DFT results

Q: What does r2SCAN give for the (100) surface of TaNbSn in I4mm (3.5 Å film)?
A: The mean distance to the nearest neighbour is 2.663 Å, the distance between the film's outermost nuclei is 1.758 Å and the shortest distance between two atoms is 2.590 Å.

Q: What does r2SCAN give for the CuGaMn (10-10) surface in P-62m (film thickness 8.1 Å)?
A: The mean distance to the nearest neighbour is 2.534 Å, the distance between the film's outermost nuclei is 6.352 Å and the shortest distance between two atoms is 2.483 Å.

Task: estimate the r2SCAN result for the (110) surface of Pt3Au in Pmmm (9.1 Å film).
Answer: mean distance to the nearest neighbour 2.742 Å, distance between the film's outermost nuclei 7.273 Å and shortest distance between two atoms 2.714 Å

Task: estimate the r2SCAN+D3(BJ) result for a two-dimensional structure of Hf2S5Te3Zr2 in Pm (1-layer-thick film).
Answer: mean distance to the nearest neighbour 2.632 Å, height between the outermost atoms 3.918 Å, lattice constant a 3.711 Å and lattice constant b 13.08 Å

Task: estimate the r2SCAN result for the Pt3RhV2 (110) surface in Pmm2 (film thickness 6.6 Å).
Answer: mean distance to the nearest neighbour 2.569 Å, distance between the film's outermost nuclei 4.400 Å and shortest distance between two atoms 2.478 Å

Task: estimate the HSE06 result for the Al2AsGa2Sb3 (010) surface in Cm (film thickness 10.7 Å).
Answer: mean distance to the nearest neighbour 2.547 Å, distance between the film's outermost nuclei 9.213 Å and shortest distance between two atoms 2.422 Å

Task: estimate the r2SCAN result for the CoO6PbRu (11-20) surface in P312 (film thickness 10.1 Å) (remark: doubtful).
Answer: mean distance to the nearest neighbour 1.856 Å, distance between the film's outermost nuclei 10.85 Å and shortest distance between two atoms 1.657 Å

Q: What does HSE06 give for the Pb4SSe4Sn (100) surface in I4/m (film thickness 9.5 Å)?
A: The mean distance to the nearest neighbour is 2.805 Å, the distance between the film's outermost nuclei is 8.509 Å and the shortest distance between two atoms is 2.761 Å.

Q: What does r2SCAN give for the FePd4Pt4 (110) surface in I4/mmm (film thickness 17.4 Å)?
A: The mean distance to the nearest neighbour is 2.696 Å, the distance between the film's outermost nuclei is 15.52 Å and the shortest distance between two atoms is 2.660 Å.

Task: estimate the r2SCAN result for the PtRu (11-20) surface in P-6m2 (film thickness 5.5 Å).
Answer: mean distance to the nearest neighbour 2.556 Å, distance between the film's outermost nuclei 4.021 Å and shortest distance between two atoms 2.495 Å

Q: What does r2SCAN give for the Mo2Pd3 (110) surface in I4/mmm (film thickness 5.8 Å)?
A: The mean distance to the nearest neighbour is 2.645 Å, the distance between the film's outermost nuclei is 4.002 Å and the shortest distance between two atoms is 2.585 Å.

Q: What does r2SCAN give for the NbPd (101) surface in P4/mmm (film thickness 11.5 Å)?
A: The mean distance to the nearest neighbour is 2.752 Å, the distance between the film's outermost nuclei is 9.212 Å and the shortest distance between two atoms is 2.721 Å.